Computed values

Q: What does SCAN0 give for Sc5AgSe4S4 (Imm2) (remark: doubtful: it includes the strain energy of another functional's geometry)?
A: The alloy formation enthalpy from the F-43m parent compounds Sc$_5$AgS$_8$ and Sc$_5$AgSe$_8$ is 4.974 meV atom⁻¹.